DFT results

We ran LDA on tetragonal GeSi7 in I-42m (ε_biax = +3% in the (001) plane, all other strains zero) and found that its elastic strain energy is 23.00 meV atom⁻¹ and its average in-plane normal stress (+ tensile, − compressive) is 5.773 GPa. We ran CHGNet 0.3.0 (machine-learned potential) on AlBAs2 in R3m (-1% uniaxial strain along [1-100]) and found that its elastic strain energy is 0.530 meV atom⁻¹ and its σ_uniaxial (tensile > 0) is -0.885 GPa. We ran PET-MAD-S 1.6 (machine-learned potential) on cubic Ru2SiZr in Fm-3m (-2% uniaxial strain parallel to [001]) and found that its elastic strain energy is 8.094 meV atom⁻¹ and its σ_uniaxial (tensile > 0) is -8.867 GPa. We ran r2SCAN on wurtzite BeS in P63mc (+2% biaxial strain in the (0001) plane) and found that its elastic strain energy is 8.030 meV atom⁻¹ and its average in-plane normal stress (+ tensile, − compressive) is 4.401 GPa. We ran r2SCAN on AlSb (-0.75% biaxial strain parallel to (110)) and found that its elastic strain energy is 1.220 meV atom⁻¹ and its average in-plane normal stress (+ tensile, − compressive) is -0.889 GPa. We ran LDA on 1T-HfSe2 in P-3m1 (-2.4% biaxial strain parallel to (0001)) and found that its elastic strain energy is 12.14 meV atom⁻¹ and its average in-plane normal stress (+ tensile, − compressive) is -3.387 GPa. When monoclinic CaMg3Se4 in Cm (-1.2% uniaxial strain parallel to [010]) is calculated with vdW-DF3-opt1, the elastic strain energy is 0.439 meV atom⁻¹ and the σ_uniaxial (tensile > 0) is -0.417 GPa. We ran SevenNet-l3i5+D3(BJ) (machine-learned potential) on triclinic Cd2S5SeZn4 in P1 (+3% uniaxial strain parallel to [001]) and found that its elastic strain energy is 3.770 meV atom⁻¹ and its σ_uniaxial (tensile > 0) is 1.899 GPa. We ran r2SCAN on tetragonal C3GeSi4 in I-42m (uniaxially strained by +1.6% along [001], zero transverse strain) and found that its elastic strain energy is 2.894 meV atom⁻¹ and its σ_uniaxial (tensile > 0) is 4.696 GPa. We ran PBEsol on rhombohedral N4Zr3 in R-3m (-1.6% biaxial strain parallel to (0001)) and found that its elastic strain energy is 9.195 meV atom⁻¹ and its average in-plane normal stress (+ tensile, − compressive) is -7.715 GPa. When orthorhombic Cd3Se2Te3Zn2 in Imm2 (-2% biaxial strain parallel to (010)) is calculated with PET-OMat-S (machine-learned potential), the elastic strain energy is 5.696 meV atom⁻¹ and the average in-plane normal stress (+ tensile, − compressive) is -1.478 GPa. When chalcopyrite AgInSe2 in I-42d (-3% uniaxial strain along [110]) is calculated with r2SCAN+D4, the elastic strain energy is 3.063 meV atom⁻¹ and the σ_uniaxial (tensile > 0) is -1.157 GPa. We ran r2SCAN on tetragonal Cs2Se4TlV in I-42m (uniaxially strained by -2.25% along [110], zero transverse strain) and found that its elastic strain energy is 1.274 meV atom⁻¹ and its σ_uniaxial (tensile > 0) is -0.516 GPa. When orthorhombic Br2Li5N in Immm (sheared by +3.38% between the [010] and [100] axes) is calculated with LDA, the elastic strain energy is 1.624 meV atom⁻¹ and the shear stress component is 0.957 GPa. We ran CAM-B3LYP on orthorhombic Hg2SeTe2Zn in Imm2 (-3.6% uniaxial strain parallel to [100]) and found that its elastic strain energy is 7.606 meV atom⁻¹ and its σ_uniaxial (tensile > 0) is -2.177 GPa. When half-Heusler BiErPt (-2% biaxial strain parallel to (001)) is calculated with CHGNet 0.3.0 (machine-learned potential), the elastic strain energy is 4.253 meV atom⁻¹ and the average in-plane normal stress (+ tensile, − compressive) is -1.416 GPa. When rhombohedral S2Zr in R-3m (-3% biaxial strain parallel to (0001)) is calculated with MACE-MPA-0+D3(BJ) (machine-learned potential), the elastic strain energy is 23.02 meV atom⁻¹ and the average in-plane normal stress (+ tensile, − compressive) is -5.664 GPa. When beta-HfMo2O8 in C2/c (+3% uniaxial strain along [100]) is calculated with r2SCAN, the elastic strain energy is 3.549 meV atom⁻¹ and the σ_uniaxial (tensile > 0) is 3.026 GPa. When TeO3 in R-3c (+2% uniaxial strain along [0001]) is calculated with OFR2, the elastic strain energy is 2.790 meV atom⁻¹ and the σ_uniaxial (tensile > 0) is 3.876 GPa. We ran r2SCAN on alpha-V2O5 in Pmmn (+3% biaxial strain in the (100) plane) and found that its elastic strain energy is 7.078 meV atom⁻¹ and its average in-plane normal stress (+ tensile, − compressive) is 2.687 GPa. When orthorhombic tridymite (O2Si) in C2221 (ε_biax = +1% in the (001) plane, all other strains zero) is calculated with PET-OMat-S (machine-learned potential), the elastic strain energy is 0.722 meV atom⁻¹ and the average in-plane normal stress (+ tensile, − compressive) is 0.711 GPa. We ran r2SCAN on monoclinic CaPZn in C2/m (+3% uniaxial strain parallel to [010]) and found that its elastic strain energy is 4.334 meV atom⁻¹ and its σ_uniaxial (tensile > 0) is 2.107 GPa. When lonsdaleite Ge (-2% uniaxial strain parallel to [1-100]) is calculated with Tersoff (force field), the elastic strain energy is 4.101 meV atom⁻¹ and the σ_uniaxial (tensile > 0) is -2.896 GPa. We ran r2SCAN+rVV10 on monoclinic AlBN2 in Pm (ε_biax = +3.6% in the (100) plane, all other strains zero) and found that its elastic strain energy is 40.50 meV atom⁻¹ and its average in-plane normal stress (+ tensile, − compressive) is 18.42 GPa.